When gaseous ZnMe2(NHMe2) (name: (dimethylamine)dimethylzinc) is calculated with ωB97M-V without VV10//ωB97X-D3(BJ), the μ is 3.79 D.
When the reaction MoCl4(g) + 4/3 Si3H8(g) → MoSi2(s) + 2 SiCl2(g) + 16/3 H2(g) is calculated with ωB97M-V with measured sublimation enthalpies and rev-vdW-DF2's formation energy of the solid (remark: this method missed its lab check), the 298 K reaction enthalpy is -3.01 eV.
We ran r2SCAN+rVV10 on the reaction Mo(NMe2)4 → Mo(NMe2)3* + NMe2* (Mo(NMe2)4 = tetrakis(dimethylamido)molybdenum) on clean Co(0001) (in-plane cell area 0.84 nm²) (remark: this method missed its lab check on barriers; crowded by its periodic images) and found that its surface reaction barrier starting from the adsorbed state is 0.37 eV and its saddle-point energy relative to the isolated reactants is -2.56 eV.
We ran ωB97X-D3(BJ) on the gas-phase reaction HfI4 + Si(OH)2(OSiH3)2 → Hf(OSi(OH)(OSiH3)2)I3 + HI (second reactant: a molecular model of a geminal silanol; surface modeled: silica) (remark: another of the model's groups binds in the highest saddle, which may lie too low) and found that its entropy change from separated reactants to the transition state on the singlet potential energy surface at 298 K and 1 bar is -221.4 J/(mol K) and its zero-point energy correction to the activation enthalpy from separated reactants (singlet pathway) is -7.9 kJ/mol.